When orthorhombic CsZnAsO4 (space group Pna2_1) is calculated with HSE06, the calculated E_g (direct) is 5.22 eV.
When rhombohedral CaCdF4 (space group R-3m) is calculated with HSE06, the calculated E_g (direct) is 6.48 eV.
We ran HSEsol on orthorhombic TlMgBr3 (space group Pnma) and found that its calculated E_g (direct) is 4.23 eV, its calculated E_g^SOC is 3.94 eV, its crystal density is 5.52 g cm⁻³ and its decomposition energy (negative if stable) is 36 meV per atom.
We ran HSE06 on LuHfN2Cl (space group P3m1) and found that its calculated E_g (direct) is 3.37 eV.
We ran HSE06 on tetragonal Zn2GeTe4 (space group I-42m) and found that its calculated E_g (direct) is 1.62 eV.
We ran GGA-PBE on cubic Rb3TaTe4 (space group I-43m) (without spin polarization) and found that its calculated E_g (direct) is 1.39 eV.
We ran r2SCAN+U on monoclinic iron oxyfluoride (space group C2) and found that its calculated E_g (direct) is 2.54 eV.
We ran r2SCAN+rVV10 on vacancy-ordered double perovskite Rb2HfBr6 (space group Fm-3m) and found that its calculated E_g (direct) is 3.51 eV.
We ran HSE06 on rhombohedral Cs3Au3SbP (space group R3m) and found that its calculated E_g (direct) is 1.86 eV.
We ran HSE06 on cubic IrPS (space group P2_13) and found that its calculated E_g (direct) is 3.18 eV.
When cubic cesium aluminate (space group Fd-3m) is calculated with HSE06, the calculated E_g (direct) is 6.15 eV.
When Rb2BaOsO6 (space group R-3) is calculated with HSE06, the calculated E_g (direct) is 2.23 eV.
We ran GGA-PBE on orthorhombic dysprosium fluorosulfide (space group Pnma) (remark: 4f levels left out) and found that its calculated E_g (direct) is 2.47 eV.
We ran HSE06 on AgRhP2S6 (space group P-31c) and found that its calculated E_g (direct) is 1.77 eV.
When tetragonal Rb2ZrBr6 (space group I4/m) is calculated with r2SCAN+rVV10, the calculated E_g (direct) is 3.07 eV.
When RbSnSb (space group Imm2) is calculated with HSEsol, the calculated E_g (direct) is 0.62 eV and the crystal density is 5.10 g cm⁻³.
When cubic CsSrCl3 (space group Pm-3m) (no spin) is calculated with r²SCAN, the calculated E_g (direct) is 5.94 eV.
We ran HSE06 on Ag3SeF (space group R3) and found that its calculated E_g (direct) is 1.56 eV.
When La5C2I9 (space group Iba2) is calculated with HSE06, the calculated E_g (direct) is 1.94 eV.
We ran r2SCAN+D4 on triclinic NO3I (space group P-1) and found that its calculated E_g (direct) is 2.27 eV.
When tetragonal MgZrNi2Sb2 (space group I-42d) is calculated with HSE06, the calculated E_g (direct) is 0.41 eV.
When tetragonal NaLuTiO4 (space group P4/nmm) is calculated with HSE06, the calculated E_g (direct) is 4.03 eV, the crystal density is 6.06 g cm⁻³ and the decomposition energy (negative if stable) is 65 meV per atom.
We ran HSEsol on Tl2CdGeTe4 (space group I-42m) and found that its calculated E_g (direct) is 0.65 eV, its crystal density is 7.43 g cm⁻³ and its decomposition energy (negative if stable) is -21 meV per atom.
We ran HSE06 on tetragonal Be2PtS3 (space group P-4m2) and found that its calculated E_g (direct) is 2.42 eV.